Calculated properties

compound	symmetry	functional	result
rhombohedral VCr2AlO6	R3	r2SCAN+U shifted to the HSE06 gap	RI (long-wavelength limit) 2.14; high-frequency relative permittivity 4.56; refractive index at 589 nm 2.20; Δn(λ → ∞) 0.001; birefringence at a wavelength of 589 nm 0.002; Abbe's number 23
C13H17N3OS	P-1	r2SCAN+rVV10 shifted to the HSE06 gap	lowest photon energy with direct absorption coefficient α_dir ≥ 1 μm⁻¹ 4.38 eV; theoretical offset of the absorption onset above the band gap 0.18 eV; lowest photon energy with direct absorption coefficient α_dir ≥ 10 μm⁻¹ 4.42 eV; optical absorption coefficient for vertical transitions at a wavelength of 589 nm 0.00 per μm; theoretical maximum power conversion efficiency of a 0.5 μm thick solar cell from direct absorption 0.0 %